Calculated properties

When the etch step (*O)2SiF2 + HF(g) → (*O)SiF3 + *OH (HF breaking the Si-O back bond; once the site has reacted with 1 HF) on non-crystalline SiO2 with free OH at an areal density of 1.4 nm⁻² (at the silicon atom that originally has 1.58 and 1.58 Å Si-F bonds and 1.59 and 1.60 Å Si-O bonds, losing the 1.60 Å bond, 1.45 nm² per cell) is calculated with HSE06-D3(BJ)//r2SCAN+rVV10 (remark: one patch of a glass that a learned potential made; one site of one small amorphous model; the surface is metastable, as it has a lower form), the calculated band gap of the thin slab before the reaction step, including surface states is 7.01 eV, the vacuum-aligned HOMO level of the starting slab is -9.08 eV, the position of the slab's lowest empty level prior to reaction, with the vacuum level set to zero is -2.07 eV, the calculated HOMO–LUMO gap of the thin slab at the transition state, including surface states is 6.98 eV and the calculated E_gap (thin slab, incl. surface states, products adsorbed) is 7.09 eV. We ran r2SCAN with HSE06 band edges on a Mo_i center in zincblende GaP (remark: a lower state may be missing; less sure for a partly filled d or f shell) and found that its ε(+/2+) − Ev is 0.45 eV, its Ec − ε(+/2+) is 1.81 eV, its ε(0/+) − Ev is 0.96 eV and its Ec − ε(0/+) is 1.30 eV. We ran rev-vdW-DF2 on the decomposition of SiH2N(CH3)2* to N(CH3)2* + SiH2* on the Si-terminated (10-11) facet of hexagonal-phase MoSi2 (remark: this method missed its lab check; the surface itself rearranges; further bonds break past the saddle) and found that its ETS − EIS, with the adsorbed reactant as initial state is 0.37 eV. When the vapor-phase conversion of RuOF4 and SiCl3 into RuOF3 and SiCl3F by an abstraction mechanism is calculated with ωB97M-V//ωB97X-D3(BJ) (remark: this method missed its lab check on transition metals' reaction enthalpies), the reaction enthalpy ΔHr (298 K) is -378.8 kJ mol⁻¹, the ΔG of reaction at 100 °C and 1 bar is -387.9 kJ mol⁻¹, the ΔG of reaction at 200 °C and 1 bar is -390.2 kJ mol⁻¹, the ΔG of reaction at 300 °C and 1 bar is -392.5 kJ mol⁻¹ and the ΔG of reaction at 400 °C and 1 bar is -394.7 kJ mol⁻¹. We ran B2GP-PLYP-D3(BJ)//ωB97X-D3(BJ) on the gas-phase dissociative electron attachment e⁻ + SiH2(nPr) → SiH(nPr) + H⁻ (remark: not checked against measurements) and found that its reaction threshold energy from thermochemistry at 0 K is 2.35 eV. We ran transition-state theory on r2SCAN+rVV10 on one He atom on free-standing graphene with a divacancy whose 4 rim atoms are replaced by N (remark: not checked against measurements; rough, by a factor of ten or more; no tunnelling) and found that its log₁₀ of the per-pore translocation rate in s⁻¹ from gas at 25 °C and 1 bar is -22.7, its log10 of the permeation rate prefactor (s⁻¹ per pore, from the gas phase at 1 bar, 25 °C) is 5.7, its log₁₀ of the per-pore translocation rate in s⁻¹ from gas at 400 °C and 1 bar is -6.4 and its log10 of the permeation rate prefactor (s⁻¹ per pore, from the gas phase at 1 bar, 400 °C) is 6.2. We ran optB88-vdW//r2SCAN+rVV10 on tetrakis(dimethylamido)hafnium adsorbed on a full inhibitor layer of pyridine (bound by pyridine → C5H4N* + ½ H2; 4.7 per nm²), less one molecule per cell, on clean W(110) (1.48 nm² of surface per supercell) (remark: not checked against measurements) and found that its adsorption energy for molecular (undissociated) adsorption, negative if favourable is -1.03 eV. We ran DFT (r2SCAN) on the Σ15 (5-12)[11-2] symmetric tilt grain boundary in bcc Nb (remark: this method missed its lab check) and found that its EGB is 1.251 J m-2 and its area-normalized excess volume is 0.19 Å.